Computed values

[Ir(C3H4N2)(OH)(H2O)4]²⁺(aq) (octahedral, singlet, ligand bound by 1 ring N, protonated at ring N; ligand, in any protonation state: imidazole) was studied in ωB97M-V/SMD//B3LYP-D4 with no outer waters, where its partial charge on Ir from IAO population analysis equals 1.32 e, its intrinsic atomic orbital charge on the imidazole ligand equals 0.35 e, its mean q_IAO per H₂O ligand equals 0.22 e, its hydroxo ligand charge q(OH) from IAO population analysis equals -0.56 e and its most positive IAO partial charge among the hydrogen atoms equals 0.451 e.

Within ωB97M-V/SMD//B3LYP-D4 with no outer waters, [Ir(C2H3O2)(H2O)5]²⁺(aq) (octahedral, singlet, ligand bound by 1 carboxyl O; ligand, in any protonation state: acetate) is found to have a partial charge on Ir from IAO population analysis of 1.38 e, an IAO-based charge of coordinated acetate of -0.51 e, a mean q_IAO per H₂O ligand of 0.23 e and a most positive IAO partial charge among the hydrogen atoms of 0.455 e.